| formula | space group | theory | cell volume per atom [Å3/atom] |
|---|---|---|---|
| W2SeTe3 | P21/m | r²SCAN+rVV10 | 24.7 |
| Cs2Ag4BrCl5 | Amm2 | DFT-PBEsol | 29.9 |